- BiCaS$_{2}$F in P4/nmm, No. 129, point defect H$_{i}$: a hydrogen-like model (on r2SCAN+rVV10's band mass) (remark: a hydrogen-like estimate) depth of the defect's deepest level from the nearer band edge 0.00 eV, donor CTL below the CB minimum 0.00 eV
- Ca3Cu12FeSn16O48 in Cm: HSE06 V/N 11.2 Å³ per atom
- MgSeO$_{3}$(100) surface in C2/c, No. 15: r2SCAN IP 6.26 eV
- cesium silver oxide (CsAgO) in I4/mmm, No. 139: HSE06 calculated minimum vertical gap between the valence and conduction bands 2.76 eV
- palladium platinum telluride (PdPt$_{2}$Te$_{6}$) in P$\bar{3}$1m, No. 162: r2SCAN+rVV10 net magnetization 0.00 μ_B/atom
- scandium silver aluminum silicide (Sc$_{4}$AgAlSi$_{4}$) in P4/m, No. 83, neutral point defect V$_{Sc}$: r2SCAN change in total cell magnetization due to one vacancy 0.00 Bohr magnetons
- tungsten nickel boride (W$_{3}$NiB$_{3}$) in Cmcm, No. 63, (130) facet: RPBE RPBE molecular adsorption energy of H$_{2}$O -0.47 eV
- hafnium manganese nitride (Hf$_{4}$MnN$_{2}$) in Cmcm, No. 63, neutral point defect V$_{N}$, N-rich: r2SCAN defect formation energy 4.17 eV
- Mn-Pd-Al-Sn compound Mn$_{2}$Pd$_{4}$AlSn in R$\bar{3}$m, No. 166: r2SCAN incompressibility 145 GPa
- terbium cobalt carbide (TbCoC$_{2}$) in Amm2, No. 38: r2SCAN E$_{f}$ -0.39 eV atom⁻¹
- copper mercury gallium selenide (CuHg$_{2}$GaSe$_{4}$) in I$\bar{4}$2m, No. 121, (110) facet: r2SCAN+rVV10 surface energy σ 0.42 J/m2
- lanthanum platinum silicide (La$_{2}$Pt$_{3}$Si) in Pmc2$_{1}$, No. 26: r2SCAN calculated bandgap energy 0.00 eV